DFT results

crystal, space group, functional, theoretical energy band gap [eV]
Ru2Y3Ge4, C2/m, HSE, 0.00